First-principles data

We ran GGA-PBE on TmFeRhPb4 (Pnma, No. 62) and found that its volume is 24.3 Å³ per atom.

We ran HSE06 hybrid DFT on In3BP4 (Imm2, No. 44) (remark: doubtful) and found that its theoretical smallest direct gap is 0.581 eV.

When PbCdSTe (R3m, No. 160) (-3% biaxial strain parallel to (0001)) is calculated with r2SCAN meta-GGA, the theoretical smallest direct gap is 0.836 eV.

We ran GGA-PBEsol on ScBiO3 (Cc, No. 9) (pressure: 5 GPa) and found that its lattice constant a is 9.671 Å, its lattice constant b is 5.642 Å, its lattice constant c is 9.914 Å, its density is 7.796 g/cm³, its mean distance to the nearest neighbour is 2.089 Å and its shortest distance from Sc to its first shell of neighbours is 2.052 Å.

When Fe2Ir4GaAl (P4/mmm, No. 123) is calculated with GGA-PBEsol, the volume is 13.4 Å³ per atom.

We ran HISS on ThSi2-type yttrium disilicide (I41/amd, No. 141) and found that its bulk modulus is 94 GPa.

When B2PAs (P3m1, No. 156) (+1.2% biaxial strain parallel to (0001)) is calculated with GW (G0W0@PBE), the theoretical smallest direct gap is 3.004 eV.

We ran GFN1-xTB (tight binding) on In4AlP4As (R3m, No. 160) (+2% biaxial strain parallel to (11-20)) and found that its energy relative to the unstrained cell is 6.807 meV/atom and its mean in-plane stress, positive in tension is 2.136 GPa.